We ran r²SCAN on a neutral germanium vacancy defect (Vac$_{\mathrm{Ge}}$) (next to 4 Ni, 1 Pd and 4 Rh) in RhPdNi$_2$Ge$_2$ (P4mm) (24-atom cell) and found that its average outward relaxation of the first-neighbor shell around the defect is -0.020 Å and its max. displacement of host atoms is 0.096 Å.